barium lanthanum aluminum germanide (BaLaAl<sub>2</sub>Ge<sub>2</sub>) [P-3m1, No. 164] | r²SCAN | formation energy per atom: -0.7 eV per atom
zirconium tantalum carbide (Zr<sub>3</sub>Ta<sub>2</sub>C<sub>5</sub>) [C2/m, No. 12] | r2SCAN+SOC (remark: doubtful: it includes the strain energy of another functional's geometry) | formation energy per atom: -1.0 eV per atom
Ag3Zn3Ga2 [C2/m], (010) surface, 8.5 Å film | PBEsol | workfunction: 4.3 eV
titanium molybdenum carbide (TiMoC) [R3m, No. 160] | MS-PBEl | density of states N(E) averaged over approximately E<sub>F</sub> ± 0.2 eV: 0.713 states/eV per atom | average Fermi velocity: 2.563 10⁵ m/s